Calculated properties

Crystal; Space group; Case; Functional; Remark; Result
Sr₂LuBiO₆; No. 12; neutral Lu_Sr, supercell size: 30 atoms, reference: pure elements; vdW-DF-cx; doubtful: it includes the strain energy of another functional's geometry; formation energy E_f -1.35 eV
Cu₄In₃AlSe₈; No. 1; Hg_In (site 1 of 3), substitution level 1/6; r²SCAN+SOC; doubtful: it includes the strain energy of another functional's geometry; substitution energy 1.19 eV
RhSn2; I4/mcm; Cd substituting for Sn, 1 in 16; DFT-LDA; -; DOS within ~0.4 eV of E_F 0.432 states/eV per atom
CsLiTlBi; R3m; (11-20) surface, 4.9 Å film; HSE06 hybrid DFT; -; VBM depth below vacuum 3.56 eV